| Compound | Space group | Method | Hill shear modulus [GPa] | Aggregate Young's modulus Y (VRH) [GPa] | Elastic constant C$_{11}$ [GPa] | Elastic constant C$_{12}$ [GPa] | Elastic constant C$_{13}$ [GPa] | Elastic constant C$_{33}$ [GPa] |
|---|---|---|---|---|---|---|---|---|
| FeCoScGe$_2$ | I$\bar{4}$m2, #119 | SevenNet-l3i5 (machine-learned potential) | 33.63 | 92.71 | 149.6 | 113.7 | 111.0 | 177.7 |